Computed values

According to a collision-limit estimate on PBE0-D3(BJ), the gas-phase reaction Zn(NEtMe)2 → Zn(NEtMe) + NEtMe (remark: not checked against measurements) has a log10 of the upper-bound first-order rate constant (s⁻¹) in the high-pressure limit at 200 °C of -10.6, a log10 of the upper-bound first-order rate constant (s⁻¹) in the high-pressure limit at 300 °C of -5.2 and a log10 of the upper-bound first-order rate constant (s⁻¹) in the high-pressure limit at 400 °C of -1.4.
According to a collision-limit estimate on CCSD(T)//PBE0-D3(BJ), the gas-phase reaction GaF3(NCMe) → GaF3 + MeCN (NCMe: acetonitrile) (remark: not checked against measurements) has a log10 of the upper-bound first-order rate constant (s⁻¹) in the high-pressure limit at 200 °C of 4.5, a log10 of the upper-bound first-order rate constant (s⁻¹) in the high-pressure limit at 300 °C of 6.7 and a log10 of the upper-bound first-order rate constant (s⁻¹) in the high-pressure limit at 400 °C of 8.2.
According to a collision-limit estimate on r2SCAN-D4//PBE0-D3(BJ), the gas-phase reaction SnH3(iBu) → SnH3 + iBu (remark: not checked against measurements) has a log10 of the upper-bound first-order rate constant (s⁻¹) in the high-pressure limit at 200 °C of -8.4, a log10 of the upper-bound first-order rate constant (s⁻¹) in the high-pressure limit at 300 °C of -3.6 and a log10 of the upper-bound first-order rate constant (s⁻¹) in the high-pressure limit at 400 °C of -0.3.
At the a collision-limit estimate on ωB97M-V//PBE0-D3(BJ) level, the gas-phase reaction RuCp(SiH3)(CO)2 → RuCp(SiH3)(CO) + CO (remark: not checked against measurements) shows a log10 of the upper-bound first-order rate constant (s⁻¹) in the high-pressure limit at 200 °C of -1.1, a log10 of the upper-bound first-order rate constant (s⁻¹) in the high-pressure limit at 300 °C of 2.3 and a log10 of the upper-bound first-order rate constant (s⁻¹) in the high-pressure limit at 400 °C of 4.7.
According to a collision-limit estimate on r2SCAN-D4//PBE0-D3(BJ), the gas-phase reaction LaCl → La + Cl (remark: not checked against measurements; a ground state's spin is unsure; spin-orbit coupling is treated only roughly) has a log10 of the upper-bound first-order rate constant (s⁻¹) in the high-pressure limit at 200 °C of -41.4, a log10 of the upper-bound first-order rate constant (s⁻¹) in the high-pressure limit at 300 °C of -31.6 and a log10 of the upper-bound first-order rate constant (s⁻¹) in the high-pressure limit at 400 °C of -24.8.
According to a collision-limit estimate on CCSD(T)//PBE0-D3(BJ), the gas-phase reaction Zn(tfac)2 → Zn(tfac) + tfac (tfac: trifluoroacetylacetonato) (remark: not checked against measurements) has a log10 of the upper-bound first-order rate constant (s⁻¹) in the high-pressure limit at 200 °C of -27.6, a log10 of the upper-bound first-order rate constant (s⁻¹) in the high-pressure limit at 300 °C of -19.0 and a log10 of the upper-bound first-order rate constant (s⁻¹) in the high-pressure limit at 400 °C of -13.1.
According to a collision-limit estimate on ωB97M(2)//PBE0-D3(BJ), the gas-phase reaction Hf(NMe2)3(dmp) → Hf(NMe2)3 + dmp (dmp: 3-dimethylaminopropyl) (remark: not checked against measurements) has a log10 of the upper-bound first-order rate constant (s⁻¹) in the high-pressure limit at 200 °C of -19.3, a log10 of the upper-bound first-order rate constant (s⁻¹) in the high-pressure limit at 300 °C of -12.2 and a log10 of the upper-bound first-order rate constant (s⁻¹) in the high-pressure limit at 400 °C of -7.1.
At the a collision-limit estimate on ωB97M(2)//PBE0-D3(BJ) level, the gas-phase reaction Nb(NtBu)Br3 → Nb(NtBu)Br2 + Br (remark: not checked against measurements) shows a log10 of the upper-bound first-order rate constant (s⁻¹) in the high-pressure limit at 200 °C of -24.0, a log10 of the upper-bound first-order rate constant (s⁻¹) in the high-pressure limit at 300 °C of -16.6 and a log10 of the upper-bound first-order rate constant (s⁻¹) in the high-pressure limit at 400 °C of -11.4.
According to a collision-limit estimate on r2SCAN-D4//PBE0-D3(BJ), the gas-phase reaction Be(OiPr)2 → Be(OiPr) + OiPr (remark: not checked against measurements) has a log10 of the upper-bound first-order rate constant (s⁻¹) in the high-pressure limit at 200 °C of -34.4, a log10 of the upper-bound first-order rate constant (s⁻¹) in the high-pressure limit at 300 °C of -25.0 and a log10 of the upper-bound first-order rate constant (s⁻¹) in the high-pressure limit at 400 °C of -18.4.
At the a collision-limit estimate on r2SCAN-D4//PBE0-D3(BJ) level, the gas-phase reaction GaCl3(AsH3) → GaCl3 + AsH3 (remark: not checked against measurements) shows a log10 of the upper-bound first-order rate constant (s⁻¹) in the high-pressure limit at 200 °C of 11.2, a log10 of the upper-bound first-order rate constant (s⁻¹) in the high-pressure limit at 300 °C of 12.2 and a log10 of the upper-bound first-order rate constant (s⁻¹) in the high-pressure limit at 400 °C of 12.9.
According to a collision-limit estimate on CCSD(T)//PBE0-D3(BJ), the gas-phase reaction [Mg(nPr)2]2 → 2 Mg(nPr)2 (remark: not checked against measurements) has a log10 of the upper-bound first-order rate constant (s⁻¹) in the high-pressure limit at 200 °C of 6.7, a log10 of the upper-bound first-order rate constant (s⁻¹) in the high-pressure limit at 300 °C of 9.0 and a log10 of the upper-bound first-order rate constant (s⁻¹) in the high-pressure limit at 400 °C of 10.7.
At the a collision-limit estimate on PBE0-D3(BJ) level, the gas-phase reaction Ge(NH2)4 → Ge(NH2)3 + NH2 (remark: not checked against measurements) shows a log10 of the upper-bound first-order rate constant (s⁻¹) in the high-pressure limit at 200 °C of -19.7, a log10 of the upper-bound first-order rate constant (s⁻¹) in the high-pressure limit at 300 °C of -12.9 and a log10 of the upper-bound first-order rate constant (s⁻¹) in the high-pressure limit at 400 °C of -8.2.
According to a collision-limit estimate on r2SCAN-D4//PBE0-D3(BJ), the gas-phase reaction IrI3 → IrI2 + I (remark: not checked against measurements; a ground state's spin is unsure; spin-orbit coupling is treated only roughly) has a log10 of the upper-bound first-order rate constant (s⁻¹) in the high-pressure limit at 200 °C of -4.8, a log10 of the upper-bound first-order rate constant (s⁻¹) in the high-pressure limit at 300 °C of -1.3 and a log10 of the upper-bound first-order rate constant (s⁻¹) in the high-pressure limit at 400 °C of 1.1.
According to a collision-limit estimate on ωB97M(2)//PBE0-D3(BJ), the gas-phase reaction SeCl(OEt) → SeCl + OEt (remark: not checked against measurements) has a log10 of the upper-bound first-order rate constant (s⁻¹) in the high-pressure limit at 200 °C of -7.8, a log10 of the upper-bound first-order rate constant (s⁻¹) in the high-pressure limit at 300 °C of -3.2 and a log10 of the upper-bound first-order rate constant (s⁻¹) in the high-pressure limit at 400 °C of 0.0.
According to a collision-limit estimate on r2SCAN-D4//PBE0-D3(BJ), the gas-phase reaction AlCl(NMe2)2 → Al(NMe2)2 + Cl (remark: not checked against measurements) has a log10 of the upper-bound first-order rate constant (s⁻¹) in the high-pressure limit at 200 °C of -37.9, a log10 of the upper-bound first-order rate constant (s⁻¹) in the high-pressure limit at 300 °C of -28.3 and a log10 of the upper-bound first-order rate constant (s⁻¹) in the high-pressure limit at 400 °C of -21.6.
At the a collision-limit estimate on PBE0-D3(BJ) level, the gas-phase reaction CHF3 → CHF2 + F (remark: not checked against measurements) shows a log10 of the upper-bound first-order rate constant (s⁻¹) in the high-pressure limit at 200 °C of -38.6, a log10 of the upper-bound first-order rate constant (s⁻¹) in the high-pressure limit at 300 °C of -28.7 and a log10 of the upper-bound first-order rate constant (s⁻¹) in the high-pressure limit at 400 °C of -21.8.
At the a collision-limit estimate on CCSD(T)//PBE0-D3(BJ) level, the gas-phase reaction SbMe2(NMe2) → SbMe2 + NMe2 (remark: not checked against measurements) shows a log10 of the upper-bound first-order rate constant (s⁻¹) in the high-pressure limit at 200 °C of -5.6, a log10 of the upper-bound first-order rate constant (s⁻¹) in the high-pressure limit at 300 °C of -1.4 and a log10 of the upper-bound first-order rate constant (s⁻¹) in the high-pressure limit at 400 °C of 1.7.
At the a collision-limit estimate on CCSD(T)//PBE0-D3(BJ) level, the gas-phase reaction MoH4 → MoH3 + H (remark: not checked against measurements) shows a log10 of the upper-bound first-order rate constant (s⁻¹) in the high-pressure limit at 200 °C of -9.8, a log10 of the upper-bound first-order rate constant (s⁻¹) in the high-pressure limit at 300 °C of -5.1 and a log10 of the upper-bound first-order rate constant (s⁻¹) in the high-pressure limit at 400 °C of -1.8.
According to a collision-limit estimate on ωB97M-V//PBE0-D3(BJ), the gas-phase reaction LaCl2(SH) → LaCl2 + SH (remark: not checked against measurements) has a log10 of the upper-bound first-order rate constant (s⁻¹) in the high-pressure limit at 200 °C of -27.2, a log10 of the upper-bound first-order rate constant (s⁻¹) in the high-pressure limit at 300 °C of -19.5 and a log10 of the upper-bound first-order rate constant (s⁻¹) in the high-pressure limit at 400 °C of -14.1.
At the a collision-limit estimate on r2SCAN-D4//PBE0-D3(BJ) level, the gas-phase reaction SiHF3 → SiF3 + H (remark: not checked against measurements) shows a log10 of the upper-bound first-order rate constant (s⁻¹) in the high-pressure limit at 200 °C of -27.1, a log10 of the upper-bound first-order rate constant (s⁻¹) in the high-pressure limit at 300 °C of -19.4 and a log10 of the upper-bound first-order rate constant (s⁻¹) in the high-pressure limit at 400 °C of -14.0.
At the a collision-limit estimate on ωB97M-V//PBE0-D3(BJ) level, the gas-phase reaction LiCp → Li + Cp (remark: not checked against measurements) shows a log10 of the upper-bound first-order rate constant (s⁻¹) in the high-pressure limit at 200 °C of -22.2, a log10 of the upper-bound first-order rate constant (s⁻¹) in the high-pressure limit at 300 °C of -15.2 and a log10 of the upper-bound first-order rate constant (s⁻¹) in the high-pressure limit at 400 °C of -10.3.
At the a collision-limit estimate on PBE0-D3(BJ) level, the gas-phase reaction AsCl2 → AsCl + Cl (remark: not checked against measurements) shows a log10 of the upper-bound first-order rate constant (s⁻¹) in the high-pressure limit at 200 °C of -18.8, a log10 of the upper-bound first-order rate constant (s⁻¹) in the high-pressure limit at 300 °C of -12.8 and a log10 of the upper-bound first-order rate constant (s⁻¹) in the high-pressure limit at 400 °C of -8.6.
At the a collision-limit estimate on ωB97M-V//PBE0-D3(BJ) level, the gas-phase reaction CH3F → CH2F + H (remark: not checked against measurements) shows a log10 of the upper-bound first-order rate constant (s⁻¹) in the high-pressure limit at 200 °C of -29.3, a log10 of the upper-bound first-order rate constant (s⁻¹) in the high-pressure limit at 300 °C of -21.2 and a log10 of the upper-bound first-order rate constant (s⁻¹) in the high-pressure limit at 400 °C of -15.4.
According to a collision-limit estimate on ωB97M-V//PBE0-D3(BJ), the gas-phase reaction CuCp(SMe2) → CuCp + Me2S (remark: not checked against measurements) has a log10 of the upper-bound first-order rate constant (s⁻¹) in the high-pressure limit at 200 °C of 0.8, a log10 of the upper-bound first-order rate constant (s⁻¹) in the high-pressure limit at 300 °C of 3.7 and a log10 of the upper-bound first-order rate constant (s⁻¹) in the high-pressure limit at 400 °C of 5.7.
According to a collision-limit estimate on PBE0-D3(BJ), the gas-phase reaction In(iPr)Cl2 → InCl2 + iPr (remark: not checked against measurements) has a log10 of the upper-bound first-order rate constant (s⁻¹) in the high-pressure limit at 200 °C of -4.1, a log10 of the upper-bound first-order rate constant (s⁻¹) in the high-pressure limit at 300 °C of 0.0 and a log10 of the upper-bound first-order rate constant (s⁻¹) in the high-pressure limit at 400 °C of 2.9.
According to a collision-limit estimate on ωB97M-V//PBE0-D3(BJ), the gas-phase reaction Zr(NMe2)3(NEt2) → Zr(NMe2)3 + NEt2 (remark: not checked against measurements) has a log10 of the upper-bound first-order rate constant (s⁻¹) in the high-pressure limit at 200 °C of -21.0, a log10 of the upper-bound first-order rate constant (s⁻¹) in the high-pressure limit at 300 °C of -13.9 and a log10 of the upper-bound first-order rate constant (s⁻¹) in the high-pressure limit at 400 °C of -8.9.
According to a collision-limit estimate on r2SCAN-D4//PBE0-D3(BJ), the gas-phase reaction GaCl2(NHiPr) → GaCl2 + NHiPr (remark: not checked against measurements) has a log10 of the upper-bound first-order rate constant (s⁻¹) in the high-pressure limit at 200 °C of -14.8, a log10 of the upper-bound first-order rate constant (s⁻¹) in the high-pressure limit at 300 °C of -8.7 and a log10 of the upper-bound first-order rate constant (s⁻¹) in the high-pressure limit at 400 °C of -4.4.
According to a collision-limit estimate on ωB97M(2)//PBE0-D3(BJ), the gas-phase reaction Cr(vtms)(CO)5 → Cr(vtms)(CO)4 + CO (vtms: vinyltrimethylsilane) (remark: not checked against measurements) has a log10 of the upper-bound first-order rate constant (s⁻¹) in the high-pressure limit at 200 °C of 3.4, a log10 of the upper-bound first-order rate constant (s⁻¹) in the high-pressure limit at 300 °C of 5.9 and a log10 of the upper-bound first-order rate constant (s⁻¹) in the high-pressure limit at 400 °C of 7.6.
At the a collision-limit estimate on CCSD(T)//PBE0-D3(BJ) level, the gas-phase reaction AlMeF2 → AlF2 + Me (remark: not checked against measurements) shows a log10 of the upper-bound first-order rate constant (s⁻¹) in the high-pressure limit at 200 °C of -20.9, a log10 of the upper-bound first-order rate constant (s⁻¹) in the high-pressure limit at 300 °C of -14.1 and a log10 of the upper-bound first-order rate constant (s⁻¹) in the high-pressure limit at 400 °C of -9.3.
At the a collision-limit estimate on PBE0-D3(BJ) level, the gas-phase reaction SeH(NEtMe) → SeH + NEtMe (remark: not checked against measurements) shows a log10 of the upper-bound first-order rate constant (s⁻¹) in the high-pressure limit at 200 °C of -3.1, a log10 of the upper-bound first-order rate constant (s⁻¹) in the high-pressure limit at 300 °C of 0.6 and a log10 of the upper-bound first-order rate constant (s⁻¹) in the high-pressure limit at 400 °C of 3.2.
According to a collision-limit estimate on CCSD(T)//PBE0-D3(BJ), the gas-phase reaction AuMe3(PMe3) → AuMe3 + PMe3 (remark: not checked against measurements) has a log10 of the upper-bound first-order rate constant (s⁻¹) in the high-pressure limit at 200 °C of 0.0, a log10 of the upper-bound first-order rate constant (s⁻¹) in the high-pressure limit at 300 °C of 3.3 and a log10 of the upper-bound first-order rate constant (s⁻¹) in the high-pressure limit at 400 °C of 5.5.
At the a collision-limit estimate on r2SCAN-D4//PBE0-D3(BJ) level, the gas-phase reaction Fe(dmamp)2 → Fe(dmamp) + dmamp (dmamp: 1-dimethylamino-2-methyl-2-propoxo) (remark: not checked against measurements; the functionals disagree widely; a ground state's spin is unsure) shows a log10 of the upper-bound first-order rate constant (s⁻¹) in the high-pressure limit at 200 °C of -25.6, a log10 of the upper-bound first-order rate constant (s⁻¹) in the high-pressure limit at 300 °C of -17.3 and a log10 of the upper-bound first-order rate constant (s⁻¹) in the high-pressure limit at 400 °C of -11.5.